Computed values

compound & symmetry & theory & DOS(EF) [per eV per atom] \\
\hline
orthorhombic Zr3FeGe2 & Pnma, No. 62 & r2SCAN & 0.45 \\